Relaxed structures from a DFT study of the aqueous cleavage of the Si-O bond of Si(OH)2-O in the ring Si(OH)2O(SiH2O)4 (a cluster model of SiO2) by H3PO4; 3 further explicit waters

They can include metastable forms and fragments. Learned potentials proposed many of the starting structures.

An intermediate (19 H, 14 O, 1 P and 5 Si atoms, singlet), relaxed in B3LYP-D4 in a continuum of water:
39
pbc="F F F"
O -2.027 -0.592 -1.432
Si -0.698 -0.546 -0.44
O 0.863 -0.535 -1.069
O -0.887 -0.115 1.15
Si -0.463 1.086 2.162
O 1.14 1.467 1.954
Si 2.578 0.653 1.964
O 2.294 -0.905 2.347
Si 2.183 -2.516 2.084
O 0.62 -2.985 2.124
Si -0.744 -3.154 1.208
O -0.677 -2.234 -0.124
O 1.582 1.822 -1.813
P 0.101 2.337 -1.681
O 0.159 3.772 -1.107
O -0.528 2.535 -3.083
O -0.679 1.362 -0.83
O -3.424 -2.909 -1.762
O 1.424 4.118 1.068
O -2.053 0.661 -3.794
H -2.088 0.14 -2.944
H 1.278 -1.407 -1.133
H -0.664 0.586 3.536
H -1.217 2.33 1.926
H 3.193 0.757 0.629
H 3.429 1.257 3.007
H 2.769 -2.82 0.76
H 2.891 -3.207 3.178
H -1.888 -2.814 2.08
H -0.827 -4.568 0.78
H 1.588 0.842 -1.581
H 0.671 3.923 -0.22
H 1.344 3.248 1.515
H -4.1 -2.995 -1.071
H -1.641 0.072 -4.445
H -2.468 -1.474 -1.502
H 0.983 4.753 1.654
H -2.877 -3.704 -1.663
H -1.14 1.76 -3.427
